First-principles data

Compound; Symmetry; System; Method; Remark; Result
amorphous Ga-Zn-O with Ga:Zn = 2:1; -; "O atom (bonded to 3 Ga; 3.61 Å from the defect) at an O vacancy with two H 3.4 and 5.8 Å away (charge +2; as one H on metal and a hydroxyl; the missing O was bonded to 2 Ga and 1 Zn; the metals nearest to the vacant site are Ga at 1.7 Å, Ga at 2.0 Å, Zn at 2.2 Å, Ga at 3.3 Å and Zn at 3.4 Å)"; r2SCAN; "not checked against measurements; a learned potential made the glass; includes a lasting rearrangement of the glass; without the cell's charged background, about 0.2 eV higher per unit of positive charge; with the core hole its sign may differ"; "initial-state O 1s binding-energy shift (relative to its element's mean in the defect-free film) 0.10 eV; initial-state O 1s binding-energy shift (relative to the same atom without the defect) 0.22 eV"
the gas-phase silylation Sn(CH3)4 + Si2H6 → Sn(SiH3)(CH3)3 + SiH3CH3; -; -; r²SCAN-D4//ωB97X-D3(BJ); not checked against measurements; activation enthalpy at 298 K (from separated reactants, singlet path) 250.8 kJ/mol
amorphous In-Ga oxide (In:Ga = 3:1); -; "In atom (neighbours O at 2.16, 2.17, 2.20, 2.27, 2.33 and 2.33 Å; nearest metal In at 3.31 Å; 2.8 Å from the defect) at interstitial H (charge +1; as a hydroxyl; nearest metals In at 2.7 Å, In at 2.7 Å, In at 2.8 Å, Ga at 3.1 Å and In at 3.5 Å)"; HSE06 on r²SCAN geometries; "such values missed their lab check, which had only other elements; a learned potential made the glass"; "quadrupole coupling C_Q of ¹¹⁵In 168 MHz; field-gradient asymmetry η 0.49"
O vacancy plus Cl close to the interface between orthorhombic-phase HfO2(100) and amorphous SiO2; -; within orthorhombic-phase HfO2 at a distance of 0.3 Å from interface 1; HSE06; "one site in one model; the passivant doesn't stay bonded at the defect; its depth differs with its charge"; "net spin moment (charge state +3) 0.00 μB; length of the Cl atom's shortest bond, to O (charge state +3) 1.674 Å; intrinsic atomic orbital (IAO) charge of the Cl atom (charge state +3) 0.31 e"
exit-channel complex of the gas-phase Si(CH3)2(OCH3)2 + Al(CH3)3 → Si(CH3)3(OCH3) + Al(CH3O)(CH3)2 ligand exchange; -; singlet state; ωB97M-V//ωB97X-D3(BJ); not checked against measurements; enthalpy at 298 K relative to the separated reactants -116.6 kJ/mol
amorphous In-Ga-O with In:Ga = 2:1; -; "In atom (neighbours O at 2.08, 2.10, 2.13, 2.19, 2.35 and 2.36 Å; nearest metal Ga at 3.16 Å), melt-quench model no. 4, without defects"; r2SCAN; "not checked against measurements; a learned potential made the glass"; initial-state In 1s binding-energy shift (relative to its element's mean in the defect-free film) -0.25 eV
α-Al2O3; R-3c; Bi on Al's site, charge +1, spin 1/2, about C3 symmetry, nucleus: Bi with 6 O at 2.08 to 2.22 Å, part of the defect and with the most spin; HSE06; the isotropic part lacks core polarization; "principal ²⁰⁹Bi hyperfine value (smallest in size) 30444 MHz; principal ²⁰⁹Bi hyperfine value (middle in size) 30444 MHz; principal ²⁰⁹Bi hyperfine value (largest in size) 30561 MHz"
the reaction SiHCl3* → SiHCl2* + Cl* on Ni/Si-terminated NiSi(111) precovered with 8.6 CO per nm²; -; 1.16 nm² cell; harmonic transition-state theory on rev-vdW-DF2; "this method missed its lab check on clean surfaces' barriers; the barrier may be too high, as the path starts above the reactants' lowest state; the surface itself rearranges; the layer rearranges into a higher form than its reference, and a lower one may exist; further bonds break past the saddle"; log10 of the reaction probability per collision from the gas (300 °C, if the layer doesn't block it) -21.1
the gas-phase protolysis WH3F3 + H2 → WH4F2 + HF; -; -; ωB97X-D3(BJ); -; "reaction entropy at 298 K and 1 bar 15.1 J/(mol K); zero-point contribution to the reaction enthalpy 16.2 kJ/mol"
Co-for-Si substitution at the (131) twin boundary of C54-TiSi2; -; 1.37 solutes/nm², a < b < c setting; r²SCAN + Landauer transport; "this method missed its lab check on pure metals' clean boundaries; may not be converged"; "specific resistance added to the clean boundary's 0.010 fΩ m²; specific resistance 1.95 fΩ m²; mean electron reflection probability 54.9 %; Landauer conductance per area 0.2816 ×10¹⁵ S/m²"
MoP; P-6m2; N migration by the interstitial mechanism; PBEsol on rescaled r²SCAN geometries; not checked against measurements; "migration barrier for diffusion in three dimensions (without zero-point energy) 2.30 eV; migration barrier for diffusion in three dimensions (with zero-point energy from r2SCAN) 2.25 eV"
bare Rh(111); -; "band of the bend of CH bonded to two C and Rh (the 2nd highest in wavenumber of 6 such; one mode per cell) at the reacting site before the step C5H5* + H* → CpH (earlier: CpH dissociates at a bond to H), 1.0 nm² cell"; r²SCAN+rVV10; such values missed their lab check in r2SCAN+rVV10; "harmonic wavenumber 1250 cm-1; harmonic wavenumber with D in place of H 975 cm-1"
wurtzite GaN; P63mc; Sr on Ga's site, charge +1, spin 1, about Cs symmetry, nucleus: Ga with 4 N at 1.91 to 1.96 Å, 1.96 Å from the atom with the most spin, mean of 2 alike; PBEsol on HSE06 geometries; -; "quadrupole coupling eQVzz/h of ⁶⁹Ga 14.9 MHz; net spin on the atom (in its Voronoi cell) -0.002 electrons"
amorphous 1:3:2 indium-gallium-zinc oxide; -; hydroxyl's O at interstitial H (charge +1); r²SCAN with a full core hole; "such values missed their lab check; a learned potential made the glass; some sites include a lasting rearrangement of the glass"; "shift of the centroid of the O K-edge absorption (relative to the same atom without the defect, mean over the 3 sites where it's bonded to 1 In and 1 Zn) 0.63 eV; shift of the centroid of the O K-edge absorption (relative to the same atom without the defect, mean over the 5 sites where it's bonded to 1 In and 2 Zn) 0.87 eV"
an O vacancy with added F near the interface of SiO2 on GaN(1-100); -; 0.7 Å into the amorphous SiO2 from interface 1; HISS; "one site in one model; shallow levels aren't counted"; "stable charge with the Fermi level at the VBM of GaN 1 e; stable charge with the Fermi level at the CBM of GaN -1 e"
amorphous Al2O3 on an amorphous In3GaZn2O8 substrate; -; "Al atom (bonded to 5 O at 1.74 to 2.06 Å; 3.5 Å from the defect's centre; 2.1 Å into the amorphous Al2O3 from the interface) at an O vacancy with added S (charge +4; 1.3 Å into the amorphous In3GaZn2O8 from the interface) in a stack"; PBEsol ΔSCF on HSE06 geometries; "atoms' shifts narrowly missed their lab check; one small model of the interface; includes a wider rearrangement of the stack; atoms move off their sites; the passivant doesn't stay bonded at the defect; the frozen core made Al's shifts 12% off in test molecules"; "core-level Al 2p binding-energy shift (relative to the same atom without the defect) 1.14 eV; initial-state part of the Al 2p shift (relative to the same atom without the defect) 1.14 eV; final-state (screening) part of the Al 2p shift (relative to the same atom without the defect) 0.00 eV"
otherwise H-terminated diamond (111) surface; -; reaction H(g) + SiH2Cl* → SiH2* + HCl(g) (abstraction by a radical) at a surface C atom, next to an H-covered C atom, in-plane cell area 0.88 nm²; RPBE//r²SCAN+rVV10; not checked against measurements; "adsorption energy before reaction (negative if bound) 0.08 eV; reaction energy (from the separated reactants to the separated products) -0.36 eV; reaction energy (from the separated reactants to the adsorbed products, before desorption) -0.31 eV; desorption energy of the gaseous product -0.05 eV"
one CO2 molecule on free-standing monolayer h-BN with a triangular 16-atom hole (ten B and six N) whose 12 rim atoms are replaced by O; -; the relaxed defect's two sides differ, and one is called the upper, in its physisorption well on the way in from above; HSE06-D3(BJ) on r²SCAN+rVV10 geometries; -; theoretical gap between the filled and empty levels at Γ (in a periodic sheet of 112 atoms) 6.06 eV
Ge(110), with one H on each top Ge atom; -; etch step (*Ge)(*GeH)2GeH + H(g) → Ge-H-Ge, with the radical bridging the two atoms whose bond has parted (H• breaking the Ge-Ge chain bond), 1.36 nm² cell; r²SCAN+rVV10; -; change in the cell's outward dipole (after the step, with any gaseous product gone, from the surface before the step) -0.01 e Å
hydroxylated m-ZrO2(-111) slab with 4.5 bridge-bonded OH per nm² of surface; -; "C atom (in C6H16HfN2; bonded to 2 H, N and C; one of 2 alike) of the adsorbed product of the step O-H* + O-Hf(NEtMe)3* → (O)2Hf(NEtMe)2* + HNEtMe (earlier: Hf(NEtMe)4 binds at O-H and loses NEtMe as HNEtMe), surface coverage 0.75 nm⁻²"; r²SCAN+rVV10; the product may have lower forms; "shortest bond length C-H 1.09 Å; longest bond length C-H 1.10 Å; bond length C-N 1.46 Å; bond length C-C 1.52 Å; height above the adsorbate-free surface's top heavy atom 2.9 Å"
amorphous InGaZnO4 surface with 6.9 OH groups per nm²; -; "band of the bend of OH bonded to Hf and In (the higher in wavenumber of 2 such; one mode per cell) at the reacting site before the step O-H* + O-HfCl3* → (O)2HfCl2* + HCl (earlier: HfCl4 binds at O-H and loses Cl as HCl), cell area 1.2 nm²"; PBEsol; "not checked against measurements; one small patch, and a learned potential made the glass; rough, from few k-points"; infrared intensity (per cell, summed over both in-plane directions) 92 km/mol
gaseous Pt(CO)3(NMe3)⁻; -; doublet, in loosely held pieces, anion of: tricarbonyl(trimethylamine)platinum; ωB97X-D3(BJ); -; "shortest Pt-C distance 1.905 Å; Pt-N distance 4.722 Å"
hydroxylated (110) face of rutile SnO2 with 4.7 terminal OH and 4.7 bridging OH per nm²; -; "reaction O-Sn(NMe2)3* + O → O-SnO(NMe2)2* + NMe2 (ligand's substitution by a radical; following O-H* + Sn(NMe2)4 → O-Sn(NMe2)3* + HNMe2; the grafted Sn is bonded to one O and one OH of the surface), 1.29 nm² surface cell"; HSE06-D3(BJ)//r²SCAN+rVV10; "not checked against measurements; sensitive to the slab's thickness; the starting surface has a lower form"; reaction energy (from the separated reactants to the separated products) -1.29 eV
3C-SiC; -; substitutional Ni impurity at the Si site, 3C polytype, charge 0, spin 1, about Cs symmetry, nucleus: Ni with 4 C at 1.95 to 1.96 Å, part of the defect and with the most spin; PBEsol on HSE06 geometries; -; net spin on the atom (in its Voronoi cell) 0.822 electrons
monoclinic HfO2; No. 14; substitutional Lu impurity at the Hf site next to a Li interstitial defect, charge 0, atom: Li with 5 O at 1.81 to 2.19 Å, 2 Hf at 2.44 to 2.83 Å and 1 Lu at 2.59 Å, part of the defect; r²SCAN ΔSCF; such values missed their lab check, which had only other elements; "core-level Li 1s binding-energy shift (relative to Li on Hf's site at charge -3) 1.00 eV; initial-state part of the Li 1s shift (relative to Li on Hf's site at charge -3) 1.70 eV; final-state (screening) part of the Li 1s shift (relative to Li on Hf's site at charge -3) -0.70 eV"
amorphous In-Ga-O with In:Ga = 1:1; -; In atom (bonded to 5 O at 2.05 to 2.48 Å), melt-quench model no. 7, without defects; r2SCAN; "such values missed their lab check, which had only other elements; a learned potential made the glass"; "quadrupole coupling C_Q of ¹¹⁵In 218 MHz; field-gradient asymmetry η 0.70"
adsorbate-free Co(0001) surface; -; ordered monolayer of the alcohol C12H26O (R-OH → RO* + ½ H2, R = dodecyl), 5.44 molecules/nm², 2 per cell; BEEF-vdW on rev-vdW-DF2 geometries; "this kind of calculation missed its lab check; such changes were mostly too negative"; change in work function on coating -1.93 eV
a-SiO2 with 2.1 OSiMe3/nm² and 2.1 OH/nm²; -; "O atom (in C3H6O2; bonded to C, and to Si of the surface) of reacted EtCOOH (turned into C4H9O2 (with CH3 from the slab, on Si)), surface coverage 0.69 nm⁻²"; PBEsol ΔSCF on r²SCAN+rVV10 geometries; "not checked against measurements; one small patch, and a learned potential made the glass; the surface is metastable, as it has a lower form; other products may be lower"; core-level O 1s binding-energy shift (relative to O bonded to C in gaseous EtCOOH) -1.53 eV
lone aluminum adatom at an A step on Al(111) whose edge has titanium in every second site; -; -; transition-state theory on PBEsol; "the same calculation in r2SCAN+rVV10 missed its lab check on barriers; probably depends on the cell's size; the added element's arrangement is assumed"; "rate per path of descending the step by a hop (25 °C) 14000 s⁻¹; rate per path of descending the step by a hop (100 °C) 740000 s⁻¹; rate per path of descending the step by a hop (250 °C) 6.8e+07 s⁻¹; rate per path of descending the step by a hop (400 °C) 8.3e+08 s⁻¹"
bare Mo(110) slab; -; Si atom (bonded to 4 Mo of the surface) of reacted SiI4 (split into Si (on Mo) and 4 × I (on Mo)), surface coverage 0.89 nm⁻²; RPBE ΔSCF on r²SCAN+rVV10 geometries; "its lab check passed, but had no case like this; other products may be lower"; core-level Si 2p3/2 binding energy (from the Fermi level, calibrated to one measured line) 98.28 eV
Si_B-doped cubic BN (F-43m) at 6.25% B-site occupancy (5.3×10^21 cm^-3); -; periodically repeated neutral dopants, lattice constants fixed at the undoped r2SCAN values, no SOC; TASK on r²SCAN geometries; not checked against measurements; "Fermi level above the conduction band edge (undoped host with as many electrons in rigid bands) 1.193 eV; density of states at the Fermi level (undoped host with as many electrons in rigid bands) 7.5e+21 per eV per cm³"
bare (100) face of TiN; -; "N atom (in H3N2; bonded to 2 H and N, and to Ti of the surface) of the adsorbed product of the step N2H4 → NHNH2* + H* (N2H4 dissociates at a bond to H), surface coverage 0.86 nm⁻²"; r²SCAN ΔSCF on r²SCAN+rVV10 geometries; "not checked against measurements; the program warned about the relaxation's electronic state; the product may have lower forms"; "core-level N 1s binding-energy shift (relative to N bonded to 2 H and N in gaseous N2H4, after adding the adsorbate-free surface's work function) -2.44 eV; initial-state part of the N 1s shift (relative to N bonded to 2 H and N in gaseous N2H4, after adding the adsorbate-free surface's work function) 0.70 eV; final-state (screening) part of the N 1s shift (relative to N bonded to 2 H and N in gaseous N2H4, after adding the adsorbate-free surface's work function) -3.14 eV"